DFT results

formula, system, method, remark, "O 1s binding energy (referenced to the vacuum level of the adsorbate-free surface, calibrated to one measured line) [eV]", XPS chemical shift of O 1s from the substrate component [eV]
bare monoclinic HfO2(-111), "O atom (in C11H10Co2O5; bonded to C; one of 3 alike) of the adsorbed product of the step CCTBA → CO* + C11H10Co2O5* (CCTBA dissociates at its Co-C bond), coverage 0.76 per nm²", HSE06 ΔSCF on r2SCAN+rVV10 geometries, "its lab check passed, but had no case like this; the product may have lower forms; less sure, as electrons probably drifted into a level that the hole pulls down", 538.88, 3.39